DFT results

We ran GFN1-xTB (tight binding) on zinc-blende Si0.5Sn0.5 and found that its relative total energy (P-3m1 phase taken as zero) is 128.8 meV per atom.